Simulation summary

r2SCAN run on molybdenite (MoS₂) (space group P6₃/mmc), N_S–W_Mo complex, 2H polytype, at the measured lattice, charge 0, Cs symmetry, local vibrational mode: the highest of 3 finished: fraction of the mode's kinetic energy localized on the defect's N atom = 0.91, fraction of the mode's kinetic energy on a W atom 1.99 Å from the defect's N atom = 0.02, angle between the c axis and the displacement of the defect N atom = 31 degrees